DFT results

PET-MAD corrected by r²SCAN, by classical dynamics predicts that CsSrF3 (space group R-3c) (element: F, temperature: 800, vacancies: 0) (remark: an upper limit) has a log10 of F's tracer diffusion coefficient (or its upper limit) at 800 K in the perfect crystal, in dynamics under a potential corrected by DFT of -8.62 cm²/s and a log ionic conductivity of F (or its upper limit) at 800 K in the perfect crystal of -3.82 log₁₀ of S/cm.

PET-MAD corrected by r²SCAN, by classical dynamics gives CsPb4LaF12 (space group C2/m) (element: F, temperature: 800, vacancies: 0) a log10 of F's tracer diffusion coefficient (or its upper limit) at 800 K in the perfect crystal, in dynamics under a potential corrected by DFT of -4.91 cm²/s, a log ionic conductivity of F (or its upper limit) at 800 K in the perfect crystal of 0.19 log₁₀ of S/cm and an activation energy of F's diffusion in the perfect crystal, in dynamics under a potential corrected by DFT of 0.27 eV.

PET-MAD corrected by r²SCAN, by classical dynamics gives Cs2LiAl3F12 (space group R-3m) (remark: an upper limit) a log10 of F's tracer diffusion coefficient (or its upper limit) at 800 K in the perfect crystal, in dynamics under a potential corrected by DFT of -8.36 cm²/s and a log ionic conductivity of F (or its upper limit) at 800 K in the perfect crystal of -3.32 log₁₀ of S/cm.

PET-MAD corrected by r²SCAN, by classical dynamics predicts that K2Bi3F11 (space group Cm) (element: F, temperature: 800, vacancies: 0) has a log10 of F's tracer diffusion coefficient (or its upper limit) at 800 K in the perfect crystal, in dynamics under a potential corrected by DFT of -5.17 cm²/s, a log ionic conductivity of F (or its upper limit) at 800 K in the perfect crystal of 0.10 log₁₀ of S/cm and an activation energy of F's diffusion in the perfect crystal, in dynamics under a potential corrected by DFT of 0.37 eV.

PET-MAD corrected by r²SCAN, by classical dynamics gives KPbF3 (space group R3c) (element: F, temperature: 800, vacancies: 0) a log10 of F's tracer diffusion coefficient (or its upper limit) at 800 K in the perfect crystal, in dynamics under a potential corrected by DFT of -4.89 cm²/s, a log ionic conductivity of F (or its upper limit) at 800 K in the perfect crystal of 0.02 log₁₀ of S/cm and an activation energy of F's diffusion in the perfect crystal, in dynamics under a potential corrected by DFT of 0.26 eV.

PET-MAD corrected by r²SCAN, by classical dynamics predicts that Ra5Cl2F8 (space group I4/mmm) (remark: an upper limit) has a log10 of F's tracer diffusion coefficient (or its upper limit) at 800 K in the perfect crystal, in dynamics under a potential corrected by DFT of -8.52 cm²/s and a log ionic conductivity of F (or its upper limit) at 800 K in the perfect crystal of -3.82 log₁₀ of S/cm.

PET-MAD corrected by r²SCAN, by classical dynamics gives Ba2Pb2ZnF10 (space group I4/mmm) (element: F, temperature: 800, vacancies: 0) a log10 of F's tracer diffusion coefficient (or its upper limit) at 800 K in the perfect crystal, in dynamics under a potential corrected by DFT of -6.45 cm²/s, a log ionic conductivity of F (or its upper limit) at 800 K in the perfect crystal of -1.27 log₁₀ of S/cm and an activation energy of F's diffusion in the perfect crystal, in dynamics under a potential corrected by DFT of 0.78 eV.

PET-MAD corrected by r²SCAN, by classical dynamics gives PbHgF4 (space group Fddd) (element: F, temperature: 800, vacancies: 0) a log10 of F's tracer diffusion coefficient (or its upper limit) at 800 K in the perfect crystal, in dynamics under a potential corrected by DFT of -4.74 cm²/s, a log ionic conductivity of F (or its upper limit) at 800 K in the perfect crystal of 0.55 log₁₀ of S/cm and an activation energy of F's diffusion in the perfect crystal, in dynamics under a potential corrected by DFT of 0.25 eV.

PET-MAD corrected by r²SCAN+rVV10, by classical dynamics gives SrPbSnF6 (space group Cmcm) (element: F, temperature: 800, vacancies: 0) a log10 of F's tracer diffusion coefficient (or its upper limit) at 800 K in the perfect crystal, in dynamics under a potential corrected by DFT of -4.86 cm²/s, a log ionic conductivity of F (or its upper limit) at 800 K in the perfect crystal of 0.43 log₁₀ of S/cm and an activation energy of F's diffusion in the perfect crystal, in dynamics under a potential corrected by DFT of 0.26 eV.

PET-MAD corrected by r²SCAN, by classical dynamics gives LiCaGaF6 (space group P-31c) (remark: an upper limit) a log10 of F's tracer diffusion coefficient (or its upper limit) at 800 K in the perfect crystal, in dynamics under a potential corrected by DFT of -8.55 cm²/s and a log ionic conductivity of F (or its upper limit) at 800 K in the perfect crystal of -3.46 log₁₀ of S/cm.

PET-MAD corrected by r²SCAN, by classical dynamics gives CsBa2Pb3F11 (space group Cm) (element: F, temperature: 800, vacancies: 0) a log10 of F's tracer diffusion coefficient (or its upper limit) at 800 K in the perfect crystal, in dynamics under a potential corrected by DFT of -5.05 cm²/s, a log ionic conductivity of F (or its upper limit) at 800 K in the perfect crystal of -0.11 log₁₀ of S/cm and an activation energy of F's diffusion in the perfect crystal, in dynamics under a potential corrected by DFT of 0.36 eV.

PET-MAD corrected by r²SCAN, by classical dynamics gives BaPaF7 (space group P21/m) (element: F, temperature: 800, vacancies: 0) (remark: from simulated cells that differ widely) a log10 of F's tracer diffusion coefficient (or its upper limit) at 800 K in the perfect crystal, in dynamics under a potential corrected by DFT of -5.45 cm²/s, a log ionic conductivity of F (or its upper limit) at 800 K in the perfect crystal of -0.76 log₁₀ of S/cm and an activation energy of F's diffusion in the perfect crystal, in dynamics under a potential corrected by DFT of 0.25 eV.

PET-MAD corrected by r²SCAN, by classical dynamics predicts that orthorhombic bismuth trifluoride (remark: an upper limit) has a log10 of F's tracer diffusion coefficient (or its upper limit) at 800 K in the perfect crystal, in dynamics under a potential corrected by DFT of -8.64 cm²/s and a log ionic conductivity of F (or its upper limit) at 800 K in the perfect crystal of -3.57 log₁₀ of S/cm.

PET-MAD corrected by r²SCAN, by classical dynamics predicts that Tl2Ba2Pb3F12 (space group C2/m) (element: F, temperature: 800, vacancies: 0) has a log10 of F's tracer diffusion coefficient (or its upper limit) at 800 K in the perfect crystal, in dynamics under a potential corrected by DFT of -4.78 cm²/s, a log ionic conductivity of F (or its upper limit) at 800 K in the perfect crystal of 0.18 log₁₀ of S/cm and an activation energy of F's diffusion in the perfect crystal, in dynamics under a potential corrected by DFT of 0.28 eV.

PET-MAD corrected by r²SCAN, by classical dynamics gives KHgF3 (space group Pnma) (element: F, temperature: 800, vacancies: 0) (remark: an upper limit) a log10 of F's tracer diffusion coefficient (or its upper limit) at 800 K in the perfect crystal, in dynamics under a potential corrected by DFT of -6.51 cm²/s and a log ionic conductivity of F (or its upper limit) at 800 K in the perfect crystal of -1.50 log₁₀ of S/cm.

PET-MAD corrected by r²SCAN, by classical dynamics gives KPbBiF6 (space group Cmcm) (element: F, temperature: 800, vacancies: 0) a log10 of F's tracer diffusion coefficient (or its upper limit) at 800 K in the perfect crystal, in dynamics under a potential corrected by DFT of -4.85 cm²/s, a log ionic conductivity of F (or its upper limit) at 800 K in the perfect crystal of 0.23 log₁₀ of S/cm and an activation energy of F's diffusion in the perfect crystal, in dynamics under a potential corrected by DFT of 0.25 eV.